Calculated properties

A (1 1 0)-oriented surface of ordered Sn₀.₅Si₀.₅O₂ [I4₁/amd] (d_slab = 9.3 Å) was studied in PBE, where its surface energy σ equals 0.95 J m-2.
Within LDA, the (0001) surface of beta-Ge3N4 [P63/m] (4.6 Å film) is found to have an ionisation energy of 6.23 eV.